r2SCAN shifted to the HSE06 gap predicts that ZnS [P3m1] has a long-wavelength index of refraction of 2.28, a clamped-ion dielectric permittivity ε(∞) of 5.21, an index of refraction at 589 nm of 2.37, a birefringence in the long-wavelength limit of 0.004, a birefringence Δn at 589 nm of 0.004 and an Abbe number (νd) of 20. In experiments on ZnS (phase not stated), the refractive index is 2.37 (mean index) and the electronic permittivity is 5.13 (square of refractive index). In experiments on ZnS (wurtzite, P63mc), the size of the birefringence is 0.004 (single crystal, at 1400 nm).
r2SCAN+rVV10 gives CuGdS2SrTe [Cmcm] a conduction-band effective mass along a of 0.43 m_e, an electron effective mass along c of 1.1 m_e and an electron effective mass me* along the b direction of 2.2 m_e.
r2SCAN+U predicts that Ag3Ni2O6Pt [C2/m] has a bare plasma frequency ωpl of 1.84 eV, a r.m.s. Fermi speed of 1.88 ×10⁵ m/s, a bulk resistivity × electron mean free path of 30.2 ×10⁻¹⁶ Ω m², a lowest Drude plasma frequency of 1.61 eV, a largest principal plasma frequency of 2.07 eV and a resistivity–mean free path product along the best axis of 24.2 ×10⁻¹⁶ Ω m².
r2SCAN predicts that Ga4Ir3Ru [Pmmm] has an Im ε_inter at ħω = 3 eV of 13 and an Im ε_inter at ħω = 5 eV of 7.0.
r2SCAN gives InLa2O6Sc [P2_1/c] a me* of 2.40 m_e.
r2SCAN+rVV10 gives BrFOTl4 [P2_1/m] a NN Tl–O separation of 2.31 Å, a NN Tl–F separation of 2.48 Å and a NN Tl–Br separation of 3.20 Å.
r2SCAN predicts that Br18CCs2Y7 [R-3] has a T_ord (mean field) of 96 K, a paramagnetic Curie temperature θp of 93 K and a bandwidth of spin-wave excitations of 405 meV.
r2SCAN+U predicts that Mg6CrVO8 [P4/mmm] has a V/N of 10 A^3/atom.
r2SCAN gives AlPd6Y [P4/mmm] an E_form of -0.7 eV atom⁻¹.
r2SCAN+rVV10 gives CaIn4Se7 [Pmn2_1] a C44 of 4.9 GPa, a C55 of 10.3 GPa and a C66 of 10.1 GPa.
r2SCAN+rVV10 gives La2NF2 [P-3m1] a DOS at the Fermi level of 0.35 per eV per atom.
r2SCAN predicts that Cr2Ti [Fd-3m] has an unscreened plasma energy of the conduction electrons of 4.20 eV, a lowest-energy plasmon of 10.45 eV, a negative of the ratio of the real to the imaginary part of the permittivity at 633 nm of 0.17, a percentage of solar radiation absorbed by an opaque slab of 36 %, a VLT (10 nm film) of 11 % and an average interband contribution to Im(ε) in the 800–2500 nm range of 45.
r2SCAN+U gives CoK3O3 [P6_3/m] an E_form of -1.5 eV atom⁻¹.
r2SCAN predicts that Y4Ni3Al16 [P4/mmm] has an Im ε_inter at ħω = 3 eV of 20 and an Im ε_inter at ħω = 5 eV of 8.4.
r2SCAN gives Ag6F3S2 [P-1] a C11 of 89.2 GPa, a C12 of 48.8 GPa, a C13 of 53.4 GPa, a C22 of 111 GPa, a C23 of 37.3 GPa and a C33 of 68.1 GPa.
r2SCAN predicts that zirconium carbosulfide MAX phase has a Vzz(S) of 2.54 ×10²¹ V/m², a quadrupole asymmetry parameter for sulfur of 0.00, a magnitude of CQ(S) of 4.26 MHz and a highest S NQR frequency of 2.13 MHz.
r2SCAN+rVV10 predicts that CaLa2Se4 [P2/m] has an E_form of -2.2 eV atom⁻¹.
r2SCAN gives CaScHfIr2 [I-4m2] a bare plasma frequency ωpl of 3.95 eV, a r.m.s. Fermi speed of 5.40 ×10⁵ m/s, a bulk resistivity × electron mean free path of 17.5 ×10⁻¹⁶ Ω m², a lowest Drude plasma frequency of 3.18 eV, a largest principal plasma frequency of 5.15 eV and a resistivity–mean free path product along the best axis of 10.2 ×10⁻¹⁶ Ω m².
r2SCAN gives CdInY [P6_3mc] an Im ε_inter at ħω = 3 eV of 16 and an Im ε_inter at ħω = 5 eV of 6.6.
r2SCAN predicts that TbNiIn [P-62m] has an indium 5p occupation number per atom of 2.3 and a barycentre of the filled part of the In 5p band referenced to the Fermi energy of -2.45 eV.
r2SCAN+rVV10 predicts that BTa4Te8 [Pbam] has a Vzz(B) of -0.30 ×10²¹ V/m², a quadrupole asymmetry parameter for boron of 0.14, a magnitude of CQ(B) of 0.298 MHz and a highest B NQR frequency of 0.149 MHz.
r2SCAN+U gives Ag2FeO6Te [P2_1/c] a mean Ag Bader volume of 15.2 Å^3, a mean Fe Bader volume of 7.6 Å^3, a mean Te Bader volume of 8.3 Å^3 and a mean O Bader volume of 11.3 Å^3.
r2SCAN gives Al3C3Nb4Y2 [C2/c] a volume magnetization μ0M of 0.042 T and an electron spin polarisation at εF of 10 %.
r2SCAN+rVV10 gives RbAgCmTe3 [Cmcm] a net magnetisation of 0.00 μB per formula unit.